{"compound": "tantalum disilicide", "space_group": "P6422", "system": "(0001)-oriented surface", "method": "r2SCAN+rVV10//rev-vdW-DF2", "remark": "not checked against measurements", "surface energy per unit area [J/m^2]": 2.78}
{"compound": "wurtzite GaN containing 25 at.% scandium relative to total cations", "system": "(0001) film, 0% biaxial strain, one Ga36Sc12N48 SQS, single-domain", "method": "PBEsol", "remark": "not checked against measurements", "piezoelectric stress coefficient e33 [C/m²]": 1.48, "piezoelectric stress coefficient e31 [C/m²]": -0.51, "piezoelectric stress coefficient e15 [C/m²]": -0.26, "clamped-film piezoelectric coefficient e31,f [C/m²]": -1.18}
{"compound": "4H-SiC (P63mc) doped with arsenic to 1.3×10²¹ cm⁻³ (2.78% of the silicon sites)", "system": "dopants: neutral and periodic, site: quasi-cubic, neighbors: 4 C, lattice: undoped r2SCAN, site symmetry: 3m, SOC: off", "method": "LAK on r2SCAN geometries", "remark": "not checked against measurements; another form is close in energy, and other methods may prefer it", "band velocity at EF normalised to the undoped value after correction for band folding by the dopant array": 0.97, "retained spectral weight (unfolded band, Fermi surface) [%]": 93, "As contribution to the band at the Fermi level [%]": 7.0, "fraction of the band on the replaced host atom prior to doping, at the Fermi surface [%]": 1.9}
{"compound": "W(CH3)5* → W(CH3)4* + CH3* on W(110)", "method": "optB88-vdW//rev-vdW-DF2", "remark": "this method puts whole depositions too far uphill", "reaction energy with each species adsorbed separately [eV]": -0.68}